Simulation summary

| Formula | Space group | Theory | Electron effective mass for density of states calculations [m₀] | NC (300 K) [cm^-3] | Energy offset of the second conduction band from the first [eV] | Hole DOS mass mdh [m₀] | VB effective density of states at 300 K [cm^-3] | Energy offset between the first and second valence bands [eV] |
|---|---|---|---|---|---|---|---|---|
| triclinic C14H15NO6 | No. 2 | r²SCAN+rVV10 | 13 | 1.1e+21 | 0.11 | 15 | 1.4e+21 | 0.12 |